First-principles data

Within PBE, PbSnSe2(11-20) in R-3m (film thickness 4.3 Å) is found to have an IP of 4.69 eV. Within PBEsol, ordered InP0.5As0.5(11-20) in R-3m (film thickness 3.9 Å) is found to have a N(E) within ~0.2 eV of EF of 0.314 states/eV per atom. Within PBE, a substitutional C impurity at the N site (CN) (site 1 of 2) in β-Si3N4 (on 1 of 24 sublattice sites) (remark: doubtful: it includes the strain energy of another functional's geometry) is found to have a substitution energy E_sub of 3.57 eV. Within PBE+D3(BJ), a sheet of CdZnCl2Br2 in Cm (2 layers) is found to have an average electron effective mass of 0.35 m_0.